La2CoAlO6 (space group P4/mmm) was studied in PBE, where its V/N equals 11.2 Å^3/atom.